Computed values

- PbAl2ZrO6 (R32, no. 155): PBEsol volume 10.4 Å³ per atom
- Ga2AlP3 (I-4m2, no. 119), biaxial ε_∥ = -2.4%, (001) plane: r2SCAN energy relative to the unstrained cell 11.55 meV/atom, mean in-plane stress, positive in tension -3.790 GPa